Compound & Case & Method & Remark & Electromechanical coupling coefficient k_t² [%] \\
\hline
wurtzite GaN alloyed with Li and Ta at 4.17% and 4.17% of the cation sites, respectively & relaxed lattice parameters and positions (zero stress), one Ga44Li2Ta2N48 SQS, no configurational averaging & DFT-PBEsol & not checked against measurements & 1.9 \\
wurtzite GaN with Be on 4.17% of the cation sites and Hf on 4.17% of the cation sites & stress-free, one quasi-random Ga44Be2Hf2N48 cell & DFT (r2SCAN) & not checked against measurements & 1.6 \\
wurtzite GaN with 33.3% Nd on the cation sublattice & relaxed lattice parameters and positions (zero stress), one Ga32Nd16N48 SQS, no configurational averaging & DFT-PBEsol & not checked against measurements & 5.4 \\
wurtzite AlN alloyed with In and Gd at 8.33% and 8.33% of the cation sites, respectively & relaxed lattice parameters and positions (zero stress), one Al40In4Gd4N48 SQS, no configurational averaging & hybrid DFT (HSE06) & the same calculation in r2SCAN+rVV10 missed its lab check & 6.8 \\
wurtzite ZnO with 8.33% Cd on the cation sublattice & (0001) growth plane, +2% biaxial strain, disorder represented by a single quasi-random Zn44Cd4O48 supercell & DFT (LDA) & not checked against measurements & 13.1 \\